Calculations on a Ga atom (bonded to 4 O; 2.03 Å from the defect) at an O vacancy (charge +2; the missing O was bonded to 3 Ga; nearest metals Ga at 2.0 Å, Ga at 2.2 Å, Ga at 2.2 Å, Ga at 3.1 Å and Ga at 3.6 Å) in amorphous Ga-Zn-O with Ga:Zn = 5:1 with HSE06 on r2SCAN geometries (remark: such values missed their lab check; a learned potential made the glass) yield a quadrupole coupling C_Q of ⁷¹Ga of 22.9 MHz.

Calculations on a Ga atom (bonded to 4 O at 1.82 to 1.89 Å) in amorphous In-Ga-O with In:Ga = 1:5 (non-defective cell, melt-quench realization 3) with LAK on r2SCAN geometries (remark: such values missed their lab check; a learned potential made the glass) yield a quadrupole coupling C_Q of ⁷¹Ga of -18.4 MHz.

Calculations on a Ga atom (bonded to 5 O at 1.85 to 2.00 Å) in amorphous In-Ga-Zn-O (In:Ga:Zn = 1:4:1) (non-defective cell, melt-quench realization 4) with LAK on r2SCAN geometries (remark: such values missed their lab check; a learned potential made the glass) yield a quadrupole coupling C_Q of ⁷¹Ga of -7.7 MHz.

Calculations on a Ga atom (bonded to 4 O; 3.53 Å from the defect) at an O vacancy with one H 2.3 Å away (charge -1; as H on metal; the missing O was bonded to 3 Ga; the metals nearest to the vacant site are Ga at 1.0 Å, Ga at 1.7 Å, Ga at 3.0 Å, Ga at 3.5 Å and Ga at 3.6 Å) in a-Ga2O3 with HSE06 on r2SCAN geometries (remark: such values missed their lab check; a learned potential made the glass; metals trap two of the electrons; includes a lasting rearrangement of the glass) yield a quadrupole coupling C_Q of ⁷¹Ga of 11.9 MHz.